Q: What does PBEsol give for Ni4SrO8 (R-3m, no. 166)?
A: The lattice constant a is 5.654 Å and the lattice constant c is 17.56 Å.

Q: What does BEEF-vdW give for Ga4NiCa (Pmma, no. 51)?
A: The theoretical band gap is 0.0 eV.

Task: estimate the r2SCAN result for the (11-20) face of CdPb4S3Se2 (R3m, no. 160) (8.3 Å thick).
Answer: electron affinity 3.2 eV

Task: estimate the r2SCAN result for V substituting for Ti in Ti2Al5 (I4/mmm) (1 in 10).
Answer: density of states within about 0.4 eV of the Fermi level 0.655 states/eV per atom